When ScNaS<sub>2</sub> in R-3m is calculated with hybrid DFT (HSE06), the theoretical band gap is 2.71 eV.

When Sn<sub>12</sub>AgPd<sub>11</sub>Mg<sub>9</sub>Li<sub>15</sub> in P3m1 is calculated with r2SCAN+rVV10, the shear modulus μ is 40 GPa and the elastic modulus (E) is 102 GPa.

When AlLu<sub>3</sub>CaSiO<sub>9</sub> in P2<sub>1</sub>/c is calculated with DFT (r2SCAN), the ΔH<sub>f</sub> is -3.57 eV atom⁻¹.

In experiments on MgF2 (P42/mnm), the optical gap is 11.8 eV (single crystal, approximate one-photon absorption edge). We ran hybrid DFT (HSE06) on rutile MgF<sub>2</sub> in P4<sub>2</sub>/mnm and found that its theoretical band gap is 9.54 eV.

When Ta<sub>2</sub>SnCoO<sub>8</sub> in Cmmm is calculated with HSE06, on the structure from r2SCAN+U, the electronic contribution to the dielectric constant is 4.47.

We ran Boltzmann equation in PET-OMat, on a structure that the potential relaxed and DFT didn't on Cu<sub>2</sub>PbGe<sub>2</sub>O<sub>7</sub> in Cmcm (temperature: 300) and found that its coherence (tunnelling) conductivity normalised to total κ<sub>L</sub> at 300 K (BTE, MLIP force constants) is 19.08 %, its τ<sub>4ph</sub>⁻¹/τ<sub>tot</sub>⁻¹ for heat-carrying phonons at T = 300 K (machine-learned potential, Boltzmann equation) is 18.0 %, its Λ<sub>50</sub> at 300 K (phonon BTE, MLIP) is 10.8 nm, its aa component of the lattice thermal conductivity tensor at 300 K (phonon Boltzmann equation, ML interatomic potential) is 2.19 W m-1 K-1, its MLIP-BTE κ<sub>l</sub> ∥ b at 300 K is 1.34 W m-1 K-1 and its lattice contribution to the c-axis thermal conductivity at 300 K from Boltzmann transport theory with a machine learning potential (MLP) is 2.06 W m-1 K-1.

When NiO in Fm-3m (temperature: 300) is calculated with hybrid DFT (HSE06), the four-phonon scattering fraction for heat-carrying phonons at 300 K (BTE, HSE06) is 9.6 %, the MFP below which phonons contribute 50% of κ<sub>lat</sub> at 300 K (HSE06, BTE) is 165.6 nm and the HSE06 gain in phonon thermal conductivity at 300 K on removing isotope scattering is 3.5 %.

We ran DFT (r2SCAN) on the SnAl<sub>2</sub>ZnSb<sub>4</sub> (211) surface in I-42m and found that its specific surface energy is 0.63 J m-2.